DFT results

crystal; system; method; d_min(H_molecule–Co_surface) [Å]; net molecular charge in the adsorbed state (Bader partitioning) [e]
wurtzite CoO(0001) with 5.7 bridging OH per nm² (a model of cobalt's native oxide), carrying the product of MoO2Cl2 → MoO2Cl* + Cl*; H2 adsorbed, surface cell area 1.40 nm²; r²SCAN+rVV10; 2.95; -0.01